First-principles data

* Ta2Te3 (tantalum telluride) (space group C2/m, No. 12), calculated at 300 K: r2SCAN+rVV10 50% quantile of the κ_L-weighted phonon frequency distribution 33 cm-1, 90% quantile of the κ_L-weighted phonon frequency distribution 83 cm-1
* La2NTeF (space group I-4m2, No. 119), calculated at 600 K: DFT (r2SCAN) 50% quantile of the κ_L-weighted phonon frequency distribution 57 cm-1, 90% quantile of the κ_L-weighted phonon frequency distribution 322 cm-1